Calculations on the (100) surface of SiGeO4 in P21 (4.4 Å film) with LDA yield an EA of 4.5 eV.